First-principles data

Within r2SCAN+rVV10, LiCrBr4 [P2/c] is found to have a computed band gap of the free-standing monolayer of 2.22 eV. Within r2SCAN+D4, rhombohedral aluminium monosulfide (AlS) [R3m, no. 160] is found to have a computed band gap of the free-standing monolayer of 2.40 eV.